Simulation summary

DFT-PBEsol predicts that MoCoNi (Pnma) has an E$_{f}$ of 0.01 eV/atom.
DFT-PBE predicts that ReO$_{3}$ (Fd$\bar{3}$m) has an E$_{f}$ of -1.50 eV/atom. Experimentally, ReO3 (Pm-3m) has a formation enthalpy of -589.1 kJ/mol (298 K).
DFT (r2SCAN) gives Hg$_{3}$TeI$_{4}$ (P1) an E$_{f}$ of -0.34 eV/atom.
hybrid DFT (HSE06) gives Ba$_{3}$FeO$_{4}$ (P6$_{3}$/m) an E$_{f}$ of -2.37 eV/atom.
DFT-PBE predicts that Ta$_{2}$Ir$_{5}$Cu (P4/mmm) has an E$_{f}$ of -0.56 eV/atom.
DFT-PBE gives LiNiGe2 (Cmcm) an E$_{f}$ of -0.30 eV/atom.
r2SCAN+U predicts that LiNiFe2O4 (P-1) has an E$_{f}$ of -1.62 eV/atom.
DFT (r2SCAN) predicts that NaAu3Si (R-3m) has an E$_{f}$ of -0.16 eV/atom.
r2SCAN+U gives Fr$_{2}$MnTeO$_{6}$ (P$\bar{6}$m2) an E$_{f}$ of -1.61 eV/atom.
DFT (r2SCAN) predicts that HfNiGe (Pnma) has an E$_{f}$ of -0.78 eV/atom.
DFT (r2SCAN) predicts that Ca$_{3}$Al$_{2}$Si$_{2}$B$_{12}$ (I4/mmm) has an E$_{f}$ of -0.41 eV/atom.
r2SCAN+rVV10 predicts that RbCdF$_{3}$ (P4/mbm) has an E$_{f}$ of -2.75 eV/atom.
DFT-PBE gives LaMgOsSi$_{2}$ (P4/nmm) an E$_{f}$ of -0.51 eV/atom.
r2SCAN+rVV10 predicts that Ba$_{3}$AsI$_{3}$ (R3c) has an E$_{f}$ of -1.90 eV/atom.
hybrid DFT (HSE06) predicts that Li$_{4}$NF (R$\bar{3}$m) has an E$_{f}$ of -1.18 eV/atom.
r2SCAN+U+rVV10 gives MnMoBr$_{5}$ (C222$_{1}$) an E$_{f}$ of -0.96 eV/atom.
DFT (r2SCAN) predicts that KNaPtC2 (P63mc) has an E$_{f}$ of -0.08 eV/atom.
r2SCAN+rVV10 gives CsTlAg$_{2}$Se$_{2}$ (P$\bar{3}$m1) an E$_{f}$ of -0.56 eV/atom.
r2SCAN+U gives V$_{3}$F$_{8}$ (C2/m) an E$_{f}$ of -3.12 eV/atom.
HSEsol gives K2Cu2TiS4 (P42/mcm) an E$_{f}$ of -1.22 eV/atom.
r2SCAN+rVV10 predicts that PaOF$_{3}$ (C2/m) has an E$_{f}$ of -3.95 eV/atom.
DFT (r2SCAN) predicts that Y$_{3}$Co$_{2}$N$_{3}$ (I4/mmm) has an E$_{f}$ of -1.24 eV/atom.
r2SCAN+rVV10 gives ZnBeGe$_{2}$N$_{4}$ (I$\bar{4}$) an E$_{f}$ of -0.57 eV/atom.
r2SCANh predicts that KCu$_{3}$O$_{4}$ (P4/mmm) has an E$_{f}$ of -0.94 eV/atom.